First-principles data

When PrPd2Si2 (I4/mmm) is calculated with DFT-r2SCAN, the resistivity ρ at 300 K is 14.4 uOhm cm. When Ba2Cd (I4/mmm, tetragonal) is calculated with DFT-PBEsol, the resistivity ρ at 300 K is 41.0 uOhm cm. We ran DFT-r2SCAN on LuZnSi (P-6m2, hexagonal) and found that its resistivity ρ at 300 K is 20.3 uOhm cm. When LiYNi2As2 (P-3m1, trigonal) is calculated with DFT-r2SCAN, the resistivity ρ at 300 K is 20.8 uOhm cm. When Mg2ZnIn (P4/mmm, tetragonal) is calculated with DFT-r2SCAN, the resistivity ρ at 300 K is 6.6 uOhm cm. When SrAu5 (P6/mmm, hexagonal) is calculated with DFT-r2SCAN, the resistivity ρ at 300 K is 15.5 uOhm cm. We ran DFT-r2SCAN on KBa3Ge4 (Pmm2, orthorhombic) and found that its resistivity ρ at 300 K is 95.4 uOhm cm. When RuSb (Pnma, orthorhombic) is calculated with DFT-PBEsol, the resistivity ρ at 300 K is 58.1 uOhm cm.